At the optPBE-vdW level, In incorporated on the Sb sublattice (In_Sb) in hexagonal Zr5Sb3As [#193] (1 in 12) (remark: doubtful: it includes the strain energy of another functional's geometry) shows a substitution energy E_sub of 0.37 eV.
According to r2SCAN meta-GGA, the neutral Ru vacancy (V_Ru) (next to 2 Rh and 10 Ru) in rhombohedral Ru5Rh [#155] (24-atom cell) has a density of states within about 0.4 eV of the Fermi energy of 0.933 states/eV per atom.
According to HISS, a sheet of In2Te5 [C2/m] (1 layer) has a calculated Eg (direct) of 2.297 eV.
According to HSE06 hybrid DFT, a neutral Sn interstitial in Pb6CdSnS8 [P2/m] (32-atom cell) has a calculated HOMO-LUMO gap of 0.072 eV.
According to WC, Ga incorporated on the In sublattice (Ga_In) (next to 4 As) in tetragonal In5AlP4As2 [#115] (1 in 20) (remark: doubtful: it includes the strain energy of another functional's geometry) has a substitution energy E_sub of -0.24 eV.
According to DFT (PBEsol), orthorhombic Zr4TiZn [#65] has a density of states within about 0.2 eV of the Fermi energy of 1.226 states/eV per atom, a GH of 30.92 GPa, a polycrystalline Young's modulus (Hill) of 84.20 GPa, a VRH Poisson's ratio of 0.361, an aggregate compressional wave velocity VP of 4.611 km/s and an aggregate shear-wave velocity VS of 2.148 km/s.
At the HSE06+D3(BJ) level, Bi incorporated on the Se sublattice (Bi_Se) (site 2 of 2) in orthorhombic SeO2 (selenium dioxide) [#26] (1 in 8) (remark: doubtful: it includes the strain energy of another functional's geometry) shows a substitution energy E_sub of -0.05 eV.
According to DFT (PBEsol), a neutral Sr-on-Y antisite defect (Sr_Y) (site 3 of 3) in tetragonal SrY3In4 [#123] (32-atom cell) has a density of states within about 0.4 eV of the Fermi energy of 0.606 states/eV per atom.
At the r2SCAN+D3(BJ) level, monoclinic IrNiSe4 [#12] shows a density of states within about 0.2 eV of the Fermi energy of 0.361 states/eV per atom.
According to HSE06 hybrid DFT, the neutral Al vacancy (V_Al) in tetragonal ordered Ga0.5Al0.5N [#129] (32-atom cell) has a calculated widest gap in the density of states around EF of 1.900 eV, a calculated HOMO-LUMO gap of 0.000 eV, a net spin magnetic moment per cell of 3 Bohr magnetons and a highest spin magnetic moment among all atomic sites of 0.458 Bohr magnetons.
At the r2SCAN meta-GGA level, tetragonal NbW [#129] shows a length of lattice vector a of 3.214 Å, a cell parameter along the c axis of 6.518 Å, a theoretical density of 13.65 g/cm^3, an average nearest-neighbor distance of 2.776 Å and an average bond length from Nb to its 14 closest atoms of 2.994 Å.
At the r2SCAN meta-GGA level, CoPt3Ni2Al5Cd [C2/m] (close pair) (remark: not the ground state) shows a density of states within about 0.4 eV of the Fermi energy of 0.323 states/eV per atom, a spin polarization near the Fermi level of -4.75 %, a net spin magnetic moment per cell of 3.285 Bohr magnetons, a highest spin magnetic moment among all atomic sites of 1.569 Bohr magnetons and an E_int of the pair (< 0 for attraction) of -0.205 eV.
According to r2SCAN meta-GGA, trigonal MgPbSnSe3 (11-20) [#156] (8.3 Å film) has a valence band maximum below the vacuum level of 4.96 eV.
According to HSE06 hybrid DFT, orthorhombic ordered Ge0.75Si0.25 [#26] has a length of lattice vector a of 3.956 Å, a lattice parameter b of 6.843 Å, a cell parameter along the c axis of 6.524 Å, a theoretical density of 4.625 g/cm^3, an average nearest-neighbor distance of 2.411 Å and a closest contact distance among atoms other than hydrogen of 2.397 Å.
According to HSE06 hybrid DFT, Pd substituting for Sc in thortveitite (Sc2Si2O7) [C2/m] (1 in 8) has a length of lattice vector a of 6.512 Å, a lattice parameter b of 8.492 Å, a cell parameter along the c axis of 4.688 Å, a mean distance between the dopant and its 6 nearest neighbours of 2.127 Å and a relative change in volume per atom of -0.120 %.
At the DFT (PBEsol) level, orthorhombic InGaAl3P5 [#44] shows a hole effective mass (harmonic mean over directions) of 0.290 mₑ, a GH of 43.38 GPa, a polycrystalline Young's modulus (Hill) of 110.7 GPa, a VRH Poisson's ratio of 0.276 and an empirical Vickers hardness estimate of 6.551 GPa.
At the r2SCAN meta-GGA level, monoclinic Li5CuO4 (100) [#12] (6.7 Å film) shows a calculated bandgap of 1.07 eV.
At the HSE06 hybrid DFT level, Na incorporated on the Sn sublattice (Na_Sn) in tetragonal Sn6SiO8 [#119] (1 in 12) shows a calculated HOMO-LUMO gap of 0.000 eV.
At the r2SCAN meta-GGA level, the (110) surface of Sc3NiZn2 [P4/mmm] (9.1 Å film) shows a density of states within about 0.2 eV of the Fermi energy of 0.791 states/eV per atom.
According to HSE06 hybrid DFT, rhombohedral Pt7Ag6 (10-11) [#166] (4.5 Å film) has a calculated bandgap of 0.00 eV.
At the HSE06 hybrid DFT level, Cu incorporated on the Nb sublattice (Cu_Nb) in A15 Nb3Pt [#223] (1 in 24) shows a density of states within about 0.4 eV of the Fermi energy of 0.700 states/eV per atom.
According to WC, the (100) surface of BaCdAsF [P4/nmm] (10.9 Å film) has an electron affinity (EA) of 2.47 eV.
At the DFT (PBEsol) level, tetragonal ZrGa2Al [#119] shows a θD from elastic constants of 464.1 K.
At the r2SCAN meta-GGA level, a (110)-oriented film of LiCl (lithium chloride) (about 12 Å thick) shows an electron affinity (EA) of 1.47 eV.